Simulation summary

## solid Hf(C5H9N2)4 (C5H9N2 has SMILES CC(=N)C=C(C)[NH-]), molecular crystal, sp. gr. P21/c, Z(primitive) = 8, assumed isotypic with the Zr analogue
rev-vdW-DF2 results
average Hf–N bond length: 2.279 angstrom
min. intermol. C-H dist.: 2.68 angstrom
min. intermol. N-H dist.: 2.64 angstrom
shortest intermolecular H···H distance: 2.24 angstrom
min. intermol. Hf-C dist.: 4.40 angstrom